Simulation summary

GaMg$_8$Pt$_2$ [C2/m, no. 12] by DFT-r2SCAN -> mean Bader effective charge Q$_B$ of Mg 1.47 e, mean Bader effective charge Q$_B$ of Pt -4.29 e, mean Bader effective charge Q$_B$ of Ga -3.18 e
As$_5$Co$_5$V$_4$ [I$\bar{4}$, no. 82] by DFT-r2SCAN -> mean Bader effective charge Q$_B$ of V 1.17 e, mean Bader effective charge Q$_B$ of Co -0.40 e, mean Bader effective charge Q$_B$ of As -0.54 e
Ti2Ru5GeB2 [P4/mbm] by DFT-r2SCAN -> mean Bader effective charge Q$_B$ of Ti 1.54 e, mean Bader effective charge Q$_B$ of Ru -0.54 e, mean Bader effective charge Q$_B$ of Ge 0.17 e, mean Bader effective charge Q$_B$ of B -0.27 e
As$_2$BiS$_3$Sc$_6$ [C2/m, no. 12] by DFT-r2SCAN -> mean Bader effective charge Q$_B$ of Sc 1.63 e, mean Bader effective charge Q$_B$ of Bi -1.44 e, mean Bader effective charge Q$_B$ of As -1.80 e, mean Bader effective charge Q$_B$ of S -1.58 e
AuCuSe$_3$ [Pnma, no. 62] by DFT-r2SCAN -> mean Bader effective charge Q$_B$ of Cu 0.46 e, mean Bader effective charge Q$_B$ of Au 0.17 e, mean Bader effective charge Q$_B$ of Se -0.21 e
YRh6Ge4 [P-6m2] by DFT-r2SCAN -> mean Bader effective charge Q$_B$ of Y 1.81 e, mean Bader effective charge Q$_B$ of Rh -0.48 e, mean Bader effective charge Q$_B$ of Ge 0.27 e
La$_2$Pd$_4$Pt$_2$Si [I4/mmm, no. 139] by DFT-r2SCAN -> mean Bader effective charge Q$_B$ of La 1.66 e, mean Bader effective charge Q$_B$ of Pd -0.55 e, mean Bader effective charge Q$_B$ of Pt -1.11 e, mean Bader effective charge Q$_B$ of Si 1.13 e
Br$_4$GaKRb$_2$ [P2/m, no. 10] by r2SCAN+rVV10 -> mean Bader effective charge Q$_B$ of Rb 0.83 e, mean Bader effective charge Q$_B$ of K 0.84 e, mean Bader effective charge Q$_B$ of Ga 0.67 e, mean Bader effective charge Q$_B$ of Br -0.79 e
ordered Cd$_{0.6}$Zn$_{0.4}$Te$_{0.2}$Se$_{0.8}$ [Imm2, no. 44] by r2SCAN+rVV10 -> mean Bader effective charge Q$_B$ of Cd 0.74 e, mean Bader effective charge Q$_B$ of Zn 0.84 e, mean Bader effective charge Q$_B$ of Te -0.62 e, mean Bader effective charge Q$_B$ of Se -0.82 e
K4CeY3Te8 [R-3m] by r2SCAN+rVV10 -> mean Bader effective charge Q$_B$ of K 0.79 e, mean Bader effective charge Q$_B$ of Ce 1.71 e, mean Bader effective charge Q$_B$ of Y 1.89 e, mean Bader effective charge Q$_B$ of Te -1.32 e
Fe$_2$Ir$_5$V [Fmm2, no. 42] by DFT-r2SCAN -> mean Bader effective charge Q$_B$ of V 1.32 e, mean Bader effective charge Q$_B$ of Fe 0.72 e, mean Bader effective charge Q$_B$ of Ir -0.55 e
CaRuSi [P4/nmm] by DFT-r2SCAN -> mean Bader effective charge Q$_B$ of Ca 1.35 e, mean Bader effective charge Q$_B$ of Ru -1.09 e, mean Bader effective charge Q$_B$ of Si -0.26 e